LDA run on InGaSe₂, 2D form, two layers, turned 180°, Se over Se (remark: doubtful) finished: ionization energy = 5.95 eV